| formula | space group | theory | ΔEf [eV per atom] |
|---|---|---|---|
| KNaSe | P63/mmc | r2SCAN+rVV10 | -1.27 |